Calculated properties

Crystal, Space group, System, Method, Remark, Result
S in place of one Ti atom 4.2 Å below the Si-terminated C49-TiSi2(021) surface, -, "axes a < c < b, S relaxes off the site", rev-vdW-DF2, the real surface would probably be partly covered by its own adatoms, S height above the topmost atoms of the clean surface -3.49 Å; displacement Δr of S from its nominal lattice site 0.99 Å; r(S–nearest Si) 2.20 Å; r(S–nearest Ti) 2.54 Å; QTAIM charge of S -1.30 e; greatest distance moved by a host atom 0.33 Å
Rh(CH3)(PF3)2(a) → Rh(PF3)2(a) + CH3(a) on the rhodium (100) surface, -, -, harmonic transition-state theory on optB88-vdW//rev-vdW-DF2, "the same calculation in rev-vdW-DF2 missed its lab check on barriers; a bond is so stretched that an adsorbate may be little more than its pieces; the barrier may be far too high, as the path may not begin at the reactant's lowest pose", base-10 logarithm of the forward reaction rate constant in s⁻¹ at 200 °C 9.5; base-10 logarithm of the forward reaction rate constant in s⁻¹ at 300 °C 10.1; base-10 logarithm of the forward reaction rate constant in s⁻¹ at 400 °C 10.5
Si-C bond of SiF3-CH2NH2 cleaved by water in aqueous solution (a cluster model of an as-made or plasma-treated low-k film), -, "microsolvated by 3 additional waters, in pure water, associative channel", DLPNO-CCSD(T)/CBS//B3LYP-D4 plus ωB97M-V/SMD solvation, this method missed its lab check, maximum Gibbs energy rise from the reactants or any minimum to a later transition state at 25 °C 143.3 kJ/mol; decadic logarithm of the Eyring–Polanyi rate per bond in s⁻¹ at 25 °C in neat water -12.3
bare Ru(0001), -, "one impact of a neutral 25 eV Ar atom, incident along the normal, on a line that passes 1.49 Å from Ru at the top and 1.54 Å from Ru at the top, slab at 0 K, depths below the host's highest atom, negative above it", r²SCAN molecular dynamics, "one trajectory, not a mean", projectile depth at 36.4 fs -0.53 Å; projectile depth at 74.8 fs -0.90 Å; projectile depth at 95.2 fs -1.56 Å; projectile depth at 113.2 fs -2.21 Å; projectile depth at 147.4 fs -3.51 Å; projectile depth at 164.4 fs -4.15 Å
rhodium aluminide (RhAl), "Pm-3m, cubic", "Ag-for-Al substitution (AgAl), rich limits from the elemental reference phases or the onset of spontaneous vacancy formation, neglecting secondary compound phases", PBEsol on r²SCAN geometries, not checked against measurements, "defect formation energy of dissolved Ag, Rh-rich chemical potentials, bulk Ag reference 0.07 eV; defect formation energy of dissolved Ag, Al-rich chemical potentials, bulk Ag reference 2.01 eV"
amorphous In-Ga-Zn-O (In:Ga:Zn = 1:2:1), -, "Zn atom (neighbours O at 1.91, 1.94, 2.05 and 2.32 Å; nearest metal Ga at 3.00 Å; 2.55 Å from the defect) at an O vacancy (charge +2; the missing O was bonded to 1 In, 1 Ga and 1 Zn; nearest metals Zn at 2.5 Å, In at 2.8 Å, Ga at 2.9 Å, Ga at 3.2 Å and Zn at 3.3 Å)", LAK on r²SCAN geometries, such values missed their lab check; a learned potential made the glass, ⁶⁷Zn NQCC (C_Q) 37.2 MHz; electric-field-gradient (EFG) asymmetry η 0.76
4-cation-layer (10-10) free-standing slab of La2O3 in the hexagonal P-3m1 phase, -, "orientation referred to a 3.9 Å × 3.9 Å × 6.1 Å cell, 2×1 periodic cell, after adsorption of 2 H2O per 48 Å² on each face", r²SCAN on r²SCAN+rVV10 geometries, not checked against measurements, energy referenced to the bulk hexagonal (P-3m1) phase and gaseous H2O at 0 K -11.4 meV per cation
clean CoSi2(111) surface with Si–Co–Si trilayer termination, -, "Cl atom (in Cl2OW; bonded to W) of reacted WOCl4 (split into Cl2OW (on Co and Si), Cl (on Si) and Cl (on Co and Si)), θ = 0.91 nm⁻²", r²SCAN ΔSCF on r²SCAN+rVV10 geometries, not checked against measurements; other products may be lower, "Cl 2p3/2 binding energy shift relative to Cl bonded to W in gas-phase WOCl4 (work function of the adsorbate-free surface added) -2.85 eV; Cl 2p3/2 BE shift, initial-state part (adsorbate-free surface WF added, reference: Cl bonded to W in gas-phase WOCl4) -0.56 eV; Cl 2p3/2 BE shift due to final-state effects, referenced to Cl bound to W in WOCl4 vapor (WF of the adsorbate-free surface added to the BE) -2.29 eV"
amorphous phase of Al3O3N, -, "one Kr atom, guest in the most stable position of one cell, its centre 2.11 Å from the nearest atom of the empty glass, nearest guest–host pair Kr–O at 2.55 Å", PBE0-D3(BJ) on r²SCAN+rVV10 geometries, not checked against measurements; a learned potential made the glass, "dissolution energy (referenced to the free gas, negative if favorable) 2.65 eV"
reaction Ni(iPr-amd)2* → Ni(CH3CH(CH3)NC(CH3)NC(CH3)CH3)(iPr-amd)* + H* on Al/Ni-terminated NiAl(110) precovered with 3.0 C2H5 per nm², -, "1.64 nm² cell, iPr-amd: N,N'-diisopropylacetamidinate", r²SCAN+rVV10//rev-vdW-DF2, the same calculation in rev-vdW-DF2 missed its lab check on clean surfaces' barriers, barrier height from the adsorbed reactant to the transition state 1.20 eV; energy of the activated complex relative to the reactant in the gas phase -0.22 eV
the reaction Al(iPr-amd)(CH3)* → Al(iPr-amd)* + CH3* on Al/Cu-terminated θ-CuAl2(101), -, "iPr-amd: N,N'-diisopropylacetamidinate", harmonic transition-state theory on r²SCAN+rVV10//rev-vdW-DF2, the same calculation in rev-vdW-DF2 missed its lab check on barriers, "base-10 logarithm of the forward reaction rate constant in s⁻¹ at 200 °C 7.4; base-10 logarithm of the forward reaction rate constant in s⁻¹ at 300 °C 8.5; base-10 logarithm of the forward reaction rate constant in s⁻¹ at 400 °C 9.3; log₁₀(k_−1/s⁻¹), reverse step, per site with θ = 1 for each reacting adsorbate, T = 300 °C 11.0"
"P42/nmc-phase Hf0.75Zr0.25O2 whose cation sites are 12.5% Sc and whose O sites are 3.12% vacant, the vacancies compensating the dopant", -, "zero stress, one Hf21Zr7Sc4O62 special quasirandom structure (SQS)", DFT-PBEsol, not checked against measurements, calculated bandgap (counting any defect levels) 4.0 eV
(10-10) surface of AlN with one NH2 bonded to each outermost aluminum atom and one H to each outermost nitrogen atom, -, "etch step *Al + *NH + HF(g) + HF(g) → *Al-F + *NH-H + HF(g) (HF splitting its H-F bond over Al and NH, with a second HF as the proton's relay), in-plane cell area of 0.93 nm²", RPBE//r²SCAN+rVV10, not checked against measurements; other bonds change too, "energy of reaction for infinitely separated reactants and products -0.12 eV; reaction energy ΔE_r (free reactants to adsorbed products, desorption excluded) -0.66 eV; desorption energy of the gas-phase product 0.54 eV"
the reaction Al(C2H5)Cl* → Al(C2H5)* + Cl* on Al-terminated Ni2Al3(10-11), -, -, optB88-vdW//rev-vdW-DF2, this method puts whole depositions too far uphill, "reaction energy relative to isolated adsorbed species, without coadsorbate interactions -0.46 eV"
diffusion of the interstitial N along the coincidence interface of Al-terminated θ-CuAl2(001) with N-terminated WC-type TaN(0001), -, "3:15 surface unit cells, twist angle 15°, in-plane strain in TaN of 0.1% and -3.7%", RPBE, the same calculation in r2SCAN missed its lab check; an idealized interface; some host atoms leave their sites in the lowest form, "migration barrier E_m, [010] direction 1.55 eV; migration barrier E_m, [-100] direction 1.55 eV; migration barrier along the easiest direction, referenced to bulk 0.05 eV; migration barrier in the easiest direction minus the bulk's, plus the segregation energy -0.16 eV"
reaction Mo((CH3)3CN)2(N(CH3)2)2* → Mo((CH3)3CN)(N(CH3)2)2* + (CH3)3CN* on Mo(321) precovered with 1.8 (CH3)3CN per nm², -, A = 1.67 nm², harmonic transition-state theory on r²SCAN+rVV10//rev-vdW-DF2, "the same calculation in rev-vdW-DF2 missed its lab check on clean surfaces' barriers; may be too fast, as any rise to the separated fragments isn't counted", "base-10 logarithm of the reaction probability per incident gas molecule at 300 °C, if not blocked by the layer 0.0"
α-cristobalite SiO2(101) with 4.9 single silanols per nm², -, "band of the torsion of OH bonded to Si (mixed with the bend of OH bonded to Hf; the higher in wavenumber of 2 such; one mode per cell) at the reacting site before the step O-Hf(C5H5)(OH)2* + H2O → O-Hf(OH)3* + CpH (earlier: HfCp(NMe2)3 binds at O-H and loses NMe2 as HNMe2, then H2O replaces the grafted group's NMe2 with OH, releasing HNMe2 (twice)), 1.6 nm² cell", r²SCAN+rVV10, not checked against measurements, IR intensity per cell from the dynamic dipole normal to the surface 0.6 km/mol
monoclinic zirconia, "P21/c, monoclinic", "Nb-for-Zr substitution next to a Ga-for-Zr substitution (NbZr–GaZr), charge +1, spin 1/2, about C1 symmetry, nucleus: O with 3 Zr at 2.04 to 2.20 Å, 2.73 Å from the atom with the most spin", r²SCAN on HSE06 geometries, "a lower, rearranged state exists", net spin within the atom's Voronoi cell 0.067 electrons
zinc-blende GaP, F-43m, "Re on Ga's site, net spin 0 μB at charge 0 and 1 μB at charge -1", DFT-r2SCAN, such energies were too low in their lab check, "vertical emission energy for radiative capture of an electron by the defect in charge state 0 0.18 eV; vertical defect-to-conduction-band transition energy, initial charge -1 0.48 eV; vertical emission energy for recombination of a valence band hole with the defect in charge state -1 1.37 eV; vertical absorption energy for exciting a valence band electron to the defect at charge 0 1.67 eV"
Si(111) with one Cl on each top Si atom, -, "etch step (*Si)3SiCl + Br(g) → (*Si)2SiBrCl + *Si• (Br• breaking the Si-Si back bond), cell area 1.15 nm²", HSE06-D3(BJ)//r²SCAN+rVV10, this method missed its lab check on barriers; semilocal DFT tends to lower or remove radicals' barriers; without the halogen atom's spin-orbit coupling, E_TS − E_separated reactants 0.92 eV
"GaN in the flat-layer P6_3/mmc-type hexagonal structure (planarity imposed), with Mg on 16.7% and Si on 16.7% of cation sites", -, "epitaxially strained to the (0001) plane of the wurtzite phase at 0% biaxial strain, single Ga32Mg8Si8N48 SQS", DFT-PBEsol, not checked against measurements, cell length a 3.172 Å; c lattice parameter 4.909 Å
reaction of CH3C(O)OOH with SiF3(Si(GeH3)2(SiH3)) in water to give CH3COOH and SiF3(OSi(GeH3)2(SiH3)), -, "purely implicit solvation in pure water, undissociated molecules at 1 M", DLPNO-CCSD(T)/CBS//B3LYP-D4 plus ωB97M-V/SMD solvation, checked against only a few measurements, Δ_rG(25 °C) -514.0 kJ/mol
diamond (carbon), -, "substitutional Sn impurity next to a substitutional N impurity (SnC–NC), charge -1, Cs symmetry, local vibrational mode: the only one, an asymmetric C-N-C stretch", DFT-r2SCAN, -, harm. freq. 1578 cm-1; harmonic wavenumber after ¹⁴N → ¹⁵N isotopic substitution at the defect N atom 1549 cm-1
monoclinic (P21/c) Hf0.75Zr0.25O2 with Ca on 3.12% of the cation sites and compensating vacancies on 1.56% of the O sites, -, "stress-free, one quasi-random Hf23Zr8CaO63 cell", HSE06 on r²SCAN+rVV10 geometries, not checked against measurements, "offset of the highest occupied level from that of the polar Pca2_1 phase, aligned at the anions 0.03 eV; conduction-band-minimum shift from the polar Pca21 phase's value, anion-aligned 0.24 eV"
amorphous phase of LaAlO3, -, one N2 molecule, transition-state theory on r²SCAN+rVV10, "not checked against measurements; a learned potential made the glass; uncertain by an order of magnitude or more; a real film may be far more permeable; in some cells a lower path may be missing, or the gas only turns or shifts at the saddle, or one of the path's saddles is unconfirmed, so the barrier may be too low, or what the saddle joins is unconfirmed, or the barrier is only a lower bound for its path, or the top is approximate, as no saddle converged", "dilute-gas permeability at 25 °C (log10 of the value in mol/(m s Pa), median of 5 cells) -64.5; dilute-gas permeability at 200 °C (log10 of the value in mol/(m s Pa), median of 5 cells) -46.2; dilute-gas permeability at 400 °C (log10 of the value in mol/(m s Pa), median of 5 cells) -36.9"
Pt2 cluster adsorbed on clean InP(110), -, "lowest-energy structure found, surface reactions included", r²SCAN+rVV10, "may include a change of the surface itself; an atom lies within the surface; it reacts with the surface, and a lower structure may well be missing", minimum Pt-Pt interatomic distance in the cluster 2.68 Å; nearest-neighbor distance to a surface P atom 2.26 Å; net Bader charge of the cluster -0.98 e; sum of the Hirshfeld spin moments of the cluster atoms 0.0 Bohr magnetons; cluster adhesion energy referenced to the unrelaxed gas-phase cluster in its supported shape (positive means bound) 8.77 eV
"oxidation in aqueous solution of the Si-Si bond in SiH-Si at a corner atom of a ten-silicon-atom cage capped with H, mimicking a (111) face, by H2O2 together with NH3", -, "3 extra waters included explicitly, relative to the preassociated etchant at 1 M, multistep oxidation path", ωB97M-V/SMD//B3LYP-D4, this method missed its lab check, "ΔE‡_elec(gas) contribution to ΔG‡ (25 °C) 21.1 kJ/mol; ΔΔG‡_solv (continuum model, 25 °C) -7.2 kJ/mol; zero-point vibrational energy (ZPVE) contribution to the Gibbs energy of activation at 25 °C 4.6 kJ/mol; thermal enthalpy contribution to ΔG‡ at 25 °C 1.4 kJ/mol; activation entropy term −TΔS‡ at 25 °C 55.0 kJ/mol"
β-silicon carbide, -, "Si-on-C antisite (SiC), 3C polytype, charge +1, spin 1/2, about Cs symmetry, nucleus: Si with 3 C at 1.85 Å and 1 Si at 2.24 Å, 2.24 Å from the atom with the most spin", PBEsol on HSE06 geometries, the isotropic part lacks core polarization, isotropic part of the ²⁹Si hyperfine tensor -10.0 MHz; ²⁹Si anisotropic hyperfine parameter b (with A∥ = a + 2b) -17.5 MHz
amorphous In-Ga-Zn oxide (In:Ga:Zn = 1:3:6), -, "O atom (bonded to 2 In and 2 Zn; 2.69 Å from the defect) at an O vacancy holding one H (charge +1; as H on metal; the missing O was bonded to 3 In and 1 Zn; nearest metals In at 2.2 Å, In at 2.5 Å, Zn at 2.5 Å, In at 2.5 Å and In at 3.0 Å)", DFT-r2SCAN, "not checked against measurements; a learned potential made the glass; without the cell's charged background, about 0.2 eV higher per unit of positive charge; with the core hole its sign may differ", O 1s BE shift (initial state only) vs. mean O BE of the defect-free film 0.52 eV; defect-induced initial-state shift in the O 1s binding energy of the same atom 0.31 eV
reaction SiH3CH3* → SiH2CH3* + H* on Si-terminated IrSi(011) (axes b < a < c) precovered with 8.9 CH3 per nm², -, A = 1.57 nm², harmonic transition-state theory on rev-vdW-DF2, "this method missed its lab check on clean surfaces' barriers; the layer rearranges into a lower form than its reference; the layer has a lower arrangement that the search missed; counts from the reactant's rearranged layer; the top may be too high, as its layer is in a higher form than the reactant's", base-10 logarithm of the forward reaction rate constant in s⁻¹ at 200 °C -10.6; base-10 logarithm of the forward reaction rate constant in s⁻¹ at 300 °C -6.8; base-10 logarithm of the forward reaction rate constant in s⁻¹ at 400 °C -4.2
sapphire (alumina), -, "Al vacancy next to a Ca-for-Al substitution (VAl–CaAl), charge -3, spin 1/2, about C1 symmetry, nucleus: Al with 6 O at 1.83 to 1.98 Å, 1.83 Å from the atom with the most spin", r²SCAN on HSE06 geometries, -, ²⁷Al quadrupolar coupling constant -5.11 MHz; net spin within the atom's Voronoi cell -0.006 electrons
initially clean Ir(100) after adsorption of 3.4 Cl atoms per nm², -, "removal of one surface atom as Ir(g), cell area 1.18 nm²", r²SCAN+rVV10, not checked against measurements; an upper bound, "minimum removal energy over the sites sampled, any ligands coming from the surface 7.64 eV"